First-principles data

r2SCAN predicts that TiVC2 (No. 166) has a shear modulus of 217 GPa and a Young's modulus of 522 GPa.
r2SCAN gives NdZn3Pb (I4mm) a shear modulus of 33 GPa and a Young's modulus of 84 GPa.
r2SCAN predicts that ZnBeIn4S8 (F-43m) has a shear modulus of 36 GPa and a Young's modulus of 94 GPa.
r2SCAN gives ordered Zr0.2Ti0.8C (No. 166) a shear modulus of 183 GPa and a Young's modulus of 442 GPa.
r²SCAN+rVV10 predicts that SrCuPH (No. 129) has a shear modulus of 39 GPa and a Young's modulus of 96 GPa.
r2SCAN gives SrMgAl4C4 (No. 10) a shear modulus of 97 GPa and a Young's modulus of 234 GPa.
r2SCAN gives Nb7MoC8 (Fm-3m) a shear modulus of 213 GPa and a Young's modulus of 523 GPa.
PBEsol gives Ca5Si2N6 (No. 12) a shear modulus of 49 GPa and a Young's modulus of 127 GPa.
r²SCAN+U predicts that DyCuO3 (No. 62) has a shear modulus of 86 GPa and a Young's modulus of 225 GPa.
r2SCAN predicts that V3CoBe3B2 (No. 189) has a shear modulus of 146 GPa and a Young's modulus of 360 GPa.
r²SCAN+rVV10 gives claudetite I (As2O3) a shear modulus of 16 GPa and a Young's modulus of 38 GPa. Measurements on As2O3 (amorphous) find a shear modulus of 4.5 GPa and a Young's modulus of 11.9 GPa.
r²SCAN+rVV10 predicts that Ag2Sc3AsTe4 (R-3m) has a shear modulus of 28 GPa and a Young's modulus of 74 GPa.